DFT results

Formula & Symmetry & Case & experimental value & Theory & Remark & Result \\
\hline
gaseous C2HF5 & - & name: pentafluoroethane & - & CCSD(T)//ωB97X-D3(BJ) & - & vertical IE 13.73 eV; adiabatic IP 12.18 eV \\
clean (111) surface of rhodium & - & C atom (in C2H6N; bonded to 3 H and N; one of 2 alike) of reacted Ta(NMe2)5 (split into C8H24N4Ta (on Rh) and C2H6N (on Rh)), surface coverage 1.01 nm⁻² & - & PBEsol ΔSCF on r2SCAN+rVV10 geometries & not checked against measurements; other products may be lower & C 1s binding energy shift relative to C bonded to 3 H and N in gas-phase Ta(NMe2)5, with the work function of the adsorbate-free surface added -0.16 eV \\
[VOF$_{4}$]²⁻(aq) & - & distorted square pyramidal, doublet & - & ωB97M-V/SMD//B3LYP-D4 with no outer waters & - & bond order between vanadium and fluorine from Wiberg analysis 0.47; Wiberg bond index for V–O(oxido) 1.85 \\
the reaction PF3* → PF2* + F* on Mo(110) & - & - & - & harmonic transition-state theory on RPBE//rev-vdW-DF2 & - & 200 °C forward rate constant, log10(k/s⁻¹) 9.6; 300 °C forward rate constant, log10(k/s⁻¹) 10.2; 400 °C forward rate constant, log10(k/s⁻¹) 10.6; 300 °C reverse rate constant per site at unit coverages, log10(k/s⁻¹) 1.6; log10 γ at 300 °C, γ = reaction probability per gas-surface collision 0.0 \\
gas-phase dissociative electron attachment e⁻ + GeMe3(SiH3) → GeMe2(SiH3)⁻ + CH3 & - & - & - & PBE0-D3(BJ)//ωB97X-D3(BJ) & not checked against measurements & E$_{th}$ (thermochemical, 0 K) 1.66 eV \\
BaAg$_{2}$Sn$_{2}$ & I4/mmm & - & a = 4.81, c = 11.35 Å (ThCr2Si2 type, X-ray diffraction) & r2SCAN & - & cell parameter a 4.851 Å; unit cell dimension c 11.494 Å \\
formation of [Ir(NH$_{3}$)$_{6}$]³⁺ from [Ir(NH$_{3}$)$_{5}$(H$_{2}$O)]³⁺ and NH$_{3}$ in water with loss of H$_{2}$O & - & - & - & ωB97M-V/SMD//B3LYP-D4 with 12 explicit outer waters & this method missed its lab check; the method's mean absolute error on like measurements is 1.8 log units & base-10 logarithm of the binding constant K at 25 °C 7.6; standard Gibbs free energy change for the reaction at 25 °C -43.1 kJ mol⁻¹ \\
In-Ga-Zn oxide (amorphous, 3:1:2 metal atomic ratio) & - & In atom (bonded to 5 O; 3.65 Å from the defect) at interstitial H (charge -1; as a hydroxyl; nearest metals Zn at 2.3 Å, Zn at 2.5 Å, In at 2.6 Å, In at 2.6 Å and In at 2.9 Å) & - & r2SCAN & such values missed their lab check, which had only other elements; a learned potential made the glass; it may ionize in a larger cell; metals trap two of the electrons, and in HSE06 such forms are almost never as stable as charge +1 & ¹¹⁵In nuclear quadrupole coupling constant (C_Q) 159 MHz; EFG asymmetry parameter η 0.59 \\
In-Ga-Zn oxide (amorphous, 2:1:1 metal atomic ratio) & - & O atom (bonded to 2 In, 1 Ga and 1 Zn; 2.51 Å from the defect) at an O vacancy (charge 0; the missing O was bonded to 2 Ga and 1 Zn; nearest metals Ga at 1.4 Å, Ga at 1.5 Å, Zn at 2.1 Å, Ga at 2.8 Å and Ga at 3.7 Å) & - & HSE06 on r2SCAN geometries & such values missed their lab check; a learned potential made the glass & C_Q(¹⁷O) 4.23 MHz \\
SiH$_{2}$F(a) → SiHF(a) + H(a) on the Si-terminated (112) face of the tetragonal polymorph of WSi$_{2}$ & - & - & - & harmonic transition-state theory on optB88-vdW//rev-vdW-DF2 & the same calculation in rev-vdW-DF2 missed its lab check on barriers; the surface itself rearranges & 300 °C reverse rate constant per site at unit coverages, log10(k/s⁻¹) 5.0 \\
cobalt disilicide & Fm$\bar{3}$m & fluorite, under uniaxial compressive stress in the [111] direction & - & r2SCAN & - & smallest eigenvalue ρv² of the acoustic tensor under 4% compressive strain 37.2 GPa; smallest eigenvalue ρv² of the acoustic tensor under 6% compressive strain 21.4 GPa \\
reaction Ni(CO)$_{4}$(g) + 2 SiH$_{2}$I$_{2}$(g) → NiSi$_{2}$(s) + 4 CO(g) + 2 H$_{2}$(g) + 2 I2(g) & - & - & - & optB88-vdW//rev-vdW-DF2 & this method missed its lab check, putting depositions too far uphill & reaction energy (electronic) 4.28 eV; ΔG at 200 °C with each gas at 1 bar 1.14 eV; ΔG at 300 °C with each gas at 1 bar 0.54 eV; ΔG at 400 °C with each gas at 1 bar -0.05 eV \\
MoCl$_{4}$* + SiCl$_{3}$* → MoCl$_{3}$* + SiCl$_{4}$* step on the (110) surface of Mo$_{3}$Si with Si termination & - & - & - & harmonic transition-state theory on r2SCAN+rVV10//rev-vdW-DF2 & the same calculation in rev-vdW-DF2 missed its lab check on barriers; further bonds break past the saddle & log10(k$_{f}$/s⁻¹) at 200 °C, per site at unit coverages 0.2; log10(k$_{f}$/s⁻¹) at 300 °C, per site at unit coverages 2.4; log10(k$_{f}$/s⁻¹) at 400 °C, per site at unit coverages 3.9; 300 °C reverse rate constant per site at unit coverages, log10(k/s⁻¹) 6.5 \\
gaseous Ga(acac)2 & - & name: bis(acetylacetonato)gallium & - & ωB97M-V without VV10//ωB97X-D3(BJ) & not checked against measurements & average static electronic dipole polarizability 25.1 Å³ \\
lone Cu adatom on an octahedrally coordinated (1T) PtSe$_{2}$ monolayer & - & - & - & transition-state theory on HSE06//r2SCAN+rVV10 with r2SCAN+rVV10's prefactor & the same calculation in r2SCAN+rVV10 missed its lab check on barriers; may depend on the cell and k-mesh & hopping rate per path in the easiest direction at 25 °C 8.8e+09 s⁻¹; hopping rate per path in the easiest direction at 100 °C 2.6e+10 s⁻¹; hopping rate per path in the easiest direction at 250 °C 8.8e+10 s⁻¹ \\
[TiO(C$_{2}$H$_{3}$O$_{2}$)(OH)$_{3}$(H$_{2}$O)]²⁻(aq) & - & distorted octahedral, singlet, ligand bound by 1 carboxyl O; ligand, in any protonation state: acetate & - & B3LYP-D4/C-PCM with no outer waters & - & Ti–O_carboxyl bond distance 2.489 Å; Ti–O(oxo) bond distance 1.684 Å; min. bond length (Ti-OH) 1.944 Å; longest Ti–OH bond length 1.971 Å; titanium–water bond length 2.322 Å \\